r2SCAN with HSE06's shift run on melt-quenched amorphous Ge43Te20Se20S17 (at.%) (remark: a learned potential made the glass) finished: RI at 1550 nm = 3.450
r2SCAN with HSE06's shift run on melt-quenched amorphous Ge14Te30Se56 (at.%) (remark: a learned potential made the glass) finished: RI at 1550 nm = 3.045